Simulation summary

Calculations on an In atom (bonded to 6 O at 2.10 to 2.36 Å) (the 3rd highest in coupling of 3 such) in amorphous In-Ga-O with In:Ga = 3:1 (no defects, quench #8) with r2SCAN with semicore states (remark: such values missed their lab check, which had only other elements; a learned potential made the glass) yield a ¹¹⁵In NMR quadrupolar coupling parameter C_Q of -203 MHz.
With r2SCAN ΔSCF, we obtain for an O atom (neighbours Ga at 1.90 Å (which has 4 O), Ga at 1.91 Å (4 O), In at 2.12 Å (5 O); 2.14 Å from the defect) at an O vacancy holding one H (charge +1; as H on metal; the missing O was bonded to 1 In and 2 Ga; nearest metals Ga at 1.7 Å, Ga at 1.8 Å, In at 2.6 Å, Ga at 3.3 Å and In at 3.7 Å) in amorphous In-Ga-O with In:Ga = 1:5 (remark: not checked against measurements; a learned potential made the glass; without the cell's charged background, about 0.2 eV higher per unit of positive charge) a ΔE_B(O 1s) with respect to the pristine-film O average of 0.27 eV.
With RPBE//r2SCAN+rVV10, we obtain for F-adsorbed Ru(10-10) (θ = 6.5 F/nm², initially adsorbate-free surface) (periodic surface cell, 0.92 nm² in area) (remark: its electronic state is in doubt; r2SCAN+rVV10 missed its lab check on level shifts; r2SCAN+rVV10's magnetism here may be an artefact) a Φ of 6.12 eV and a ΔΦ relative to the unmodified surface of 1.55 eV.
Calculations on the etch step (*O)(*Si)(*SiF)SiF + F(g) → (*O)(*Si)SiF2 + *SiF• (F• breaking the Si-Si dimer bond; O inserted in one of its back bonds) on (2×1) Si(100) with F on every dimer atom, one each (periodic surface cell, 1.18 nm² in area) with r2SCAN+rVV10 (remark: not checked against measurements) yield an energy of the product relative to the separated reactants of -4.40 eV.
Calculations on the complex formed by germanium incorporated on the silicon sublattice and tin incorporated on the silicon sublattice (Ge_Si–Sn_Si) in alpha-quartz SiO2 (charge -1, spin 1/2, about C1 symmetry, nucleus: O with 1 Si at 1.59 Å and 1 Sn at 1.97 Å, 1.97 Å from the atom with the most spin) with DD-PBE0 on HSE06 geometries (remark: a lower, rearranged state exists) yield an isotropic ¹⁷O HFCC of -37.1 MHz, a ¹⁷O anisotropic hfi parameter (A∥ − a)/2 of -5.47 MHz, a ¹⁷O C_Q of -4.69 MHz and an integrated spin magnetization in the atom's Voronoi volume of 0.033 electrons.
With ωB97M-V/SMD//B3LYP-D4, we obtain for the reaction of Si(OH)3–OSi(OSiH3)3 (model compound for SiO2) with HF and the H3O⁺ ion that cleaves the Si–O linkage in water (associative reaction path, 1 M etchant as a preformed complex, 3 added explicit waters) (remark: this method missed its lab check; in ωB97M-V/SMD it lies below a neighboring minimum, so is no barrier from that side) a TS2 free energy referenced to the free reactants (H-transfer step, T = 25 °C) of 32.3 kJ/mol.
With HSE06 on r2SCAN+rVV10 geometries, we obtain for polar orthorhombic (Pca21) ZrO2 with Mg on 3.12% of the cation sites, compensating vacancies on 1.56% of the O sites and uncompensated vacancies on 1.56% of the O sites (stress-free, one quasi-random Zr31MgO62 cell, lowest unconstrained path found for polarization reversal in 32 formula units) (remark: not checked against measurements; may be too high; a path that begins at a vacancy wasn't tried) a ferroelectric switching barrier of 34.6 meV per formula unit.
With HISS, we obtain for strontium incorporated on the hafnium sublattice (Sr_Hf) in ordered Hf0.5Zr0.5O2 (space group Pc, #7) (total magnetic moment 1 μB for q = -1 and 0 μB for q = -2) (remark: one charge is never the lowest (negative U); the host also self-traps holes; such values missed their lab check) a vertical optical ionization energy, hole to the valence band, initial charge state -1 of 3.27 eV.
With PBEsol ΔSCF on r2SCAN geometries, we obtain for the complex formed by carbon incorporated on the oxygen sublattice and niobium incorporated on the hafnium sublattice (C_O–Nb_Hf) in baddeleyite-type HfO2 (charge +3, on the O site with 3 Hf at 2.04 to 2.14 Å, atom: O with 1 C at 1.50 Å, 1 Nb at 2.12 Å and 2 Hf at 2.33 to 2.51 Å, 1.5 Å from the defect) (remark: such values missed their lab check) an O 1s XPS chemical shift vs. the equivalent site in the defect-free crystal of 2.25 eV and an O 1s core-level binding energy shift relative to the average over O sites in the perfect crystal of 2.01 eV.
With B3LYP-D4/C-PCM, we obtain for the Si(OH)3-CH3 cluster (model of a low-k organosilicate) at the second transition state of aqueous Si-C cleavage by HF2⁻ (2 further explicit waters, etchant at 1 mol/L, associative path; at this point: Si-C breaks and H transfer) a Si–C_LG distance (LG: leaving group) of 2.245 angstrom and a magnitude of the imaginary wavenumber of 1075 cm-1.
Calculations on ferroelectric HfO2 (space group Pca2_1) with lanthanum on 12.5% of the cation sites filling contiguous a-normal cation layers in succession and compensated by vacancies on 3.12% of the oxygen sites (at zero stress, Hf28La4O62 supercell without domain walls, tensor axes: 1 long axis, 3 along P (P = 0 in fluorite)) with hybrid DFT (HSE06) (remark: not checked against measurements) yield a piezoelectric charge coefficient (d33) of -0.8 pm/V, a piezoelectric charge coefficient (d31) of -1.8 pm/V, a piezoelectric charge coefficient (d32) of -1.0 pm/V, a piezoelectric charge coefficient (d15) of -0.4 pm/V, a piezoelectric charge coefficient (d24) of 9.2 pm/V and a clamped-film piezoelectric coefficient d33,f along c of -1.72 pm/V.
Calculations on MgCp2 adsorbed on chlorinated rutile TiO2(110), with 2.6 terminal Cl and 2.6 bridging Cl per nm² (non-dissociative adsorption, θ = 0.87 nm⁻²) with r2SCAN+rVV10 yield a shortest C_ads–Ti_surf bond distance of 2.60 angstrom, a largest change in Mg–C bond distance upon adsorption of 0.055 angstrom and a largest Δd(C-C) on adsorption of 0.019 angstrom.
With r2SCAN ΔSCF, we obtain for the complex formed by beryllium incorporated on the boron sublattice and carbon incorporated on the boron sublattice (Be_B–C_B) in BN (space group F-43m, #216) (charge 0, atom: N with 1 C at 1.46 Å, 2 B at 1.56 to 1.57 Å and 1 Be at 1.68 Å, 1.5 Å from the defect) (remark: such values missed their lab check) a N 1s binding energy shift with respect to the pristine bulk of 0.27 eV, an initial-state component of the nitrogen 1s XPS chemical shift, referenced to the defect-free host of 0.24 eV and a ΔE_B(N 1s) due to final-state effects (vs. the pristine host) of 0.03 eV.
With LAK on r2SCAN geometries, we obtain for MgZnO2 (Pmc21) with Al on 3.12% of the Zn sites (6.6×10²⁰ cm⁻³) (ordered alloy, periodic array of neutral dopants, at the undoped r2SCAN lattice, no spin-orbit coupling) (remark: not checked against measurements) an Ω_cell × rms electron–dopant matrix element M_kk′ for k and k′ 0.56 Å⁻¹ apart at 0.78 eV from the band edge of 41 eV Å³.
Calculations on Al on La's site next to Ge on La's site in hexagonal La2O3 (space group P-3m1) (in its lowest form at each charge) with DD-r2SCAN (remark: not checked against measurements) yield a ΔV_rel (q = -1, E_F = E_V) of -9.0 Å³, a relaxation volume in charge state -1 with the Fermi level at the conduction band minimum of -9.5 Å³, a dE_f/dε_∥ ((001) biaxial strain, tension positive, charge state -1, E_F = E_VBM) of 356 meV/%, a dE_f/dε for uniaxial stress ∥ [100] (ε > 0 in tension, q = -1, E_F = E_VBM, min. over orientations) of 41 meV/% and a strain coefficient of the formation energy (tension positive) for uniaxial loading along [100] with free lateral relaxation, most positive over orientations, charge -1, Fermi level at E_V of 82 meV/%.
Calculations on gaseous ZrCl(NMe2) (name: chloro(dimethylamido)zirconium) with binary-encounter-Bethe (BEB) theory on G0W0 levels//ωB97X-D3(BJ) (remark: not checked against measurements; a ground state's spin is unsure) yield a k_ion (Maxwellian electrons, k_BT = 2 eV) of 1.8e-15 m³/s, a k_ion (Maxwellian electrons, k_BT = 3 eV) of 8.6e-15 m³/s, a k_ion (Maxwellian electrons, k_BT = 5 eV) of 3.9e-14 m³/s and a k_ion (Maxwellian electrons, k_BT = 10 eV) of 1.6e-13 m³/s.